Crystal & Case & Theory & Remark & Result \\
\hline
non-crystalline InGaZnO4 & O atom (neighbours Ga at 1.86 Å (which has 4 O), Zn at 1.98 Å (4 O), Zn at 2.01 Å (3 O); 3.25 Å from the defect) at an O vacancy (charge +1; the missing O was bonded to 2 Ga and 2 Zn; nearest metals Ga at 1.6 Å, Zn at 1.9 Å, Zn at 2.4 Å, Ga at 2.4 Å and Zn at 3.5 Å) & LAK on r2SCAN geometries & a learned potential made the glass; this form is never the stable one in HSE06 & site-projected s spin magnetisation (PAW sphere) 0.005 electrons; on-site p spin magnetisation within the PAW radius 0.049 electrons \\
Hf0.5Zr0.5O2 with the monoclinic P21/c structure and 12.5% cationic substitution by Ti & Hf14Zr14Ti4O64 SQS supercell, one configuration, matched to the polar phase's (001) plane at +2% biaxial strain, own lowest-energy orientation & r2SCAN+rVV10 & not checked against measurements & mean static k value at fixed strain 20.8; clamped out-of-plane static permittivity, with the long and twofold axes both in the film plane 24.4; average high-frequency dielectric constant ε_∞ 4.94; lowest principal low-frequency permittivity at constant strain, electronic plus ionic 16.5; second-largest principal static permittivity at constant strain 21.4; largest principal low-frequency dielectric constant, clamped (fixed strain) 24.6 \\
reaction Rh(acac)(CO)2(g) + 1/2 [Al(N(CH3)2)3]2(g) → RhAl(s) + CH3CCC(CH3)O(g) + 1/2 HN(CH3)2(g) + 5/2 CH3NCH2(g) + 2 CO(g) + 1/2 H2(g) + H2O(g) & acac: acetylacetonate & ωB97M(2) with measured sublimation enthalpies and rev-vdW-DF2's formation energy of the solid & the same calculation in ωB97M-V missed its lab check & reaction enthalpy at 298 K 5.02 eV \\
MoF5* + B* -> MoF4* + BF* on Mo (110) & - & RPBE//rev-vdW-DF2 & a lower path, on which other bonds change too, may exist & activation barrier with respect to the separately adsorbed reactants 1.18 eV \\